Computed values

Compound & System & Functional & Remark & Distance from the Br atom to its nearest neighbour, Ti (charge +1) [Å] & Displacement of the Br atom from the lattice site (charge +1) [Å] & Distance from the Br atom to its nearest neighbour, Ti (charge 0) [Å] & Displacement of the Br atom from the lattice site (charge 0) [Å] \\
\hline
tetragonal BTO & substitutional Br on the O site, substitutional site 1b, coordination number 2 with Ti ligands, mean bond length at the site 2.05 Å & DD-RSH-CAM & the perfect host is probably unstable at 0 K & 2.45 & 0.11 & 2.44 & 0.12 \\